HSE gives InAl<sub>2</sub>AsSb<sub>2</sub> [Cm, monoclinic] a lattice constant a of 7.498 Å, a lattice constant b of 4.334 Å, a lattice constant c of 10.68 Å, a density of 4.663 g/cm³, a mean distance to the nearest neighbour of 2.632 Å and a mean distance from As to its 4 nearest neighbours of 2.606 Å.

r²SCAN+D3(BJ)-ATM gives a neutral vacant Sr site (Va<sub>Sr</sub>) in Ba<sub>2</sub>SrNBi [P4/mmm, tetragonal] (30-atom supercell) a calculated gap between filled and empty levels of 0.000 eV.

r²SCAN+D3(BJ)-ATM predicts that a Be-on-B substitution (Be<sub>B</sub>) in InAl<sub>2</sub>BP<sub>4</sub> [Amm2, orthorhombic] (substituted fraction x = 1/4) has a substitution energy of -1.14 eV.

HSE gives SrPt<sub>2</sub>In<sub>3</sub> [Cmcm, orthorhombic] (remark: doubtful: it includes the strain energy of another functional's geometry) an energy of formation of -0.69 eV per atom.

GGA-PBEsol predicts that HfNiGa [P-62m, hexagonal] has a density of states within about 0.2 eV of the Fermi level of 0.317 states/eV per atom.

HSE gives the (010) surface of Ba<sub>3</sub>In<sub>2</sub>As<sub>4</sub> [C2/m, monoclinic] (8.8 Å thick film) a surface energy of 0.58 J/m².

v2-sregTM predicts that the (010) surface of SrS3 [Aea2] (4.0 Å film) has an electron affinity of 3.05 eV.

vdW-DF-cx predicts that Rb<sub>2</sub>NbCl<sub>4</sub>Br<sub>2</sub> [I4/mmm, tetragonal] has a density of states within about 0.4 eV of the Fermi level of 0.744 states/eV per atom, a shear modulus (Hill average) of 10.72 GPa, a Young's modulus (Hill average) of 27.11 GPa, an elastic constant C11 of 34.86 GPa, an elastic constant C12 of 7.36 GPa and an elastic constant C13 of 14.58 GPa.

WC predicts that a Mo-on-Ta substitution (Mo<sub>Ta</sub>) (site 3 of 4) in TaW [P-1, triclinic] (substituted fraction x = 1/16) has a density of states within about 0.4 eV of the Fermi level of 0.658 states/eV per atom.

HSE predicts that Nb<sub>4</sub>VTl [Amm2, orthorhombic] has a volume of 17.8 Å³ per atom.

optB88-vdW gives the (010) surface of LaCO [C2/m, monoclinic] (5.9 Å thick film) an ionization potential of 4.51 eV.

HISS gives an atomically thin sheet of Mo<sub>2</sub>SSe<sub>2</sub>Te [Cm, monoclinic] (2-layer stack) (remark: doubtful) an electron affinity of 4.19 eV.

HSE gives the (11-20) surface of RuNiCu2 [R3m] (5.1 Å film) (remark: doubtful: it includes the strain energy of another functional's geometry) a surface energy of 2.08 J/m².

HISS predicts that the (010) surface of Zr<sub>2</sub>CoGe [P2<sub>1</sub>/m, monoclinic] (11.2 Å thick film) has a calculated band gap of 0.00 eV.

rVV10 predicts that an atomically thin sheet of HfPt<sub>3</sub>Se<sub>8</sub> [C2/m, monoclinic] (2-layer stack) has a cleavage energy of 0.38 J/m².

rSCAN gives Ca<sub>5</sub>As<sub>3</sub> [P6<sub>3</sub>/mcm, hexagonal] a density of states within about 0.4 eV of the Fermi level of 0.237 states/eV per atom.